DFT results

PBEsol run on HfScW₂VMo (Cm) finished: ΔH_f = -0.04 eV atom⁻¹
r2SCAN+D3(BJ) run on HfPt₂S₆ (P3̄1m) finished: ΔH_f = -0.89 eV atom⁻¹